First-principles data

Formula & Symmetry & System & experiment & Theory & Remark & Result \\
\hline
CdZnS₂ & P4̄m2, tetragonal & +1.6% biaxial strain in the (110) plane, other dimensions held & - & PBEsol & doubtful & mean electronic relative permittivity 6.336; long-wavelength refractive index (mean over directions) 2.517 \\
Cs4KCuO2S & P4/mmm & - & - & PBEsol & doubtful & mean electronic relative permittivity 3.571; long-wavelength refractive index (mean over directions) 1.890 \\
HfTiO4 & P-421m & +1% biaxial strain in the (001) plane & HfTiO4 (orthorhombic, Pbcn): refractive index 2.08 (film, at 550 nm, as deposited, XPS Hf:Ti 0.48:0.52) & PBEsol & - & mean electronic relative permittivity 6.115; long-wavelength refractive index (mean over directions) 2.473; birefringence (extraordinary less ordinary index) 0.154 \\
Zn₃STe₂ & Imm2, orthorhombic & - & - & PBEsol & doubtful & mean electronic relative permittivity 8.270; long-wavelength refractive index (mean over directions) 2.876 \\
CdSbSe₂Cl & C2/m, monoclinic & - & - & PBEsol & doubtful & mean electronic relative permittivity 10.10; long-wavelength refractive index (mean over directions) 3.178 \\
NiPbCl₆ & R3̄, rhombohedral & - & - & PBEsol & doubtful & mean electronic relative permittivity 12.92; long-wavelength refractive index (mean over directions) 3.594 \\
KInAs & C2/m, monoclinic & - & - & PBEsol & doubtful & mean electronic relative permittivity 10.17; long-wavelength refractive index (mean over directions) 3.188 \\
HfZrO₂Se₂ & Pmm2, orthorhombic & at 8 GPa & - & PBEsol & doubtful & mean electronic relative permittivity 11.24; long-wavelength refractive index (mean over directions) 3.353 \\
Mg₂Sb₂O₇ & C2/m, monoclinic & - & - & PBEsol & - & mean electronic relative permittivity 3.540; long-wavelength refractive index (mean over directions) 1.881 \\
Fr₂KScCl₆ & Fm3̄m, cubic & - & - & AK13 & - & mean electronic relative permittivity 2.378; onset of strong absorption (10 per μm) 4.943 eV; reflectance at 589 nm 5.480 %; refractive index at 589 nm 1.611; extinction coefficient at 589 nm 0.000; refractive index at 193 nm 1.432 \\
MgAgCl₃ & P3̄1m, trigonal & - & - & AK13 & - & mean electronic relative permittivity 2.797; long-wavelength refractive index (mean over directions) 1.672; birefringence (extraordinary less ordinary index) -0.061 \\
Mg₂PbZnS₄ & P3m1, trigonal & - & - & PBEsol & - & mean electronic relative permittivity 5.723; long-wavelength refractive index (mean over directions) 2.392 \\
Sr2Te3 & P-1 & - & - & PBEsol & doubtful & mean electronic relative permittivity 12.93; long-wavelength refractive index (mean over directions) 3.596 \\
Ag₃BrI₂ & Imm2, orthorhombic & - & - & PBEsol & doubtful & mean electronic relative permittivity 5.484; long-wavelength refractive index (mean over directions) 2.342 \\
Sc₃YGaN₅ & Imm2, orthorhombic & - & - & PBEsol & doubtful & mean electronic relative permittivity 11.10; long-wavelength refractive index (mean over directions) 3.331 \\
BaSrCa₄P₂As₂ & I4mm, tetragonal & - & - & AK13 & - & mean electronic relative permittivity 5.106; long-wavelength refractive index (mean over directions) 2.260 \\